First-principles data

Calculations on AgAsLi2S4 (space group I-42m) with r²SCAN+D4 yield a calculated E_g of 1.75 eV.